Simulation summary

formula & system & functional & remark & energy released on adsorbing a free atom from vacuum (positive if exothermic) [eV] \\
\hline
lone Ti ad-atom on Rh(111) & unreacted adsorbed state & RPBE & the same calculation in r2SCAN+rVV10 missed its lab check & 5.91 \\
single Ni adatom on β-Si3N4(10-10) with 4.5 NH2 and 4.5 NH per nm² & unreacted adsorbed state & HSE06+D3(BJ)//r2SCAN+rVV10 & the same calculation in r2SCAN+rVV10 missed its lab check; may include a change of the surface itself; an atom lies within the surface & 1.12 \\
single tin adatom supported on monolayer PtSe2 in the 1T phase & unreacted adsorbed state & HSE06+D3(BJ)//r2SCAN+rVV10 & the same calculation in r2SCAN+rVV10 missed its lab check & 1.67 \\
a single Zn adatom on monolayer MoSe2 & unreacted with the surface & HSE06+D3(BJ)//r2SCAN+rVV10 & the same calculation in r2SCAN+rVV10 missed its lab check & 0.44 \\